crystal, case, functional, remark, number of contacts per unit area between film O and electrode Ag atoms [per nm²], length of the shortest contact between oxygen in the film and silver in the electrode [Å], interatomic distance averaged over O(film)···Ag(electrode) contacts [Å], number of contacts per unit area between film Ti and electrode Ag atoms [per nm²], length of the shortest contact between titanium in the film and silver in the electrode [Å], interatomic distance averaged over Ti(film)···Ag(electrode) contacts [Å]
short-circuited Ag(001)/PbTiO3(001)/Ag(001) capacitor with a tetragonal P4mm film, "16 cation planes thick, ending in TiO2 below and PbO above, fcc Ag strained to fit the film, abrupt single-domain model, polarized toward the top interface, at the interface that the polarization points away from", r²SCAN+rVV10, not checked against measurements; the electrode is strained by up to 5.0%, 13.3, 2.24, 2.24, 26.6, 3.22, 3.22